Computed values

[r2SCAN] Pb₃MgZnSn₃S₈ (Cm) (remark: doubtful: it includes the strain energy of another functional's geometry): mixing energy relative to Pb₃Mg₂Sn₃S₈ and Pb₃Zn₂Sn₃S₈ in the Cm structure = 20.56 meV per atom